We ran PBEsol on tantalum phosphide (TaP) (I4_1md) and found that its G_VRH is 121.8 GPa, its aggregate Young's modulus Y (VRH) is 308.4 GPa, its C11 is 370.3 GPa, its C12 is 183.8 GPa, its C13 is 146.7 GPa and its C33 is 302.6 GPa.